Calculated properties

Within r²SCAN, triclinic Na3Ag2HP4O14 (P-1, no. 2) is found to have a V/N of 12.9 Å3/atom. Within r2SCAN+rVV10 shifted to the HSE06 gap, orthorhombic CsAuThSe3 (Cmcm, no. 63) is found to have an index of refraction along a at a wavelength of 589 nm of 2.84, a b-axis refractive index at 589 nm of 2.55 and an index of refraction along c at a wavelength of 589 nm of 2.84. Fr2LiEuCl6 (Fm-3m) was studied in HSE06, where its calculated smallest direct band-gap energy E_g,dir equals 2.36 eV. monoclinic Y6CTe5 (C2/m, no. 12) was studied in r2SCAN+rVV10, where its DOS(E_F) equals 0.56 per eV per atom.